According to rSCAN, Al3Ga2As5 (100) (space group I-4m2, #119) (thickness t = 4.1 Å) (remark: doubtful: it includes the strain energy of another functional's geometry) has a surface energy of 0.63 J/m².